DFT results

thermal ALD of Ru on Ru(0001) from Ru(C6H6)(tmm), then O2, then CH3OH (doses: 10 Pa for 2 s then 100 Pa for 10 s then 100 Pa for 10 s, with 5 s purges, tmm: trimethylenemethane) was studied in a mean-field microkinetic model on r2SCAN+rVV10//rev-vdW-DF2 (worse than guessing on published processes) (remark: this model missed its lab check; the model has no sink for the precursor's carbon, so any that stays limits growth; self-limited growth), where its net Ru growth per cycle (200 °C) equals 0.77 atoms/nm², its net Ru growth per cycle (300 °C) equals 3.8 atoms/nm² and its net Ru growth per cycle (400 °C) equals 2.3 atoms/nm².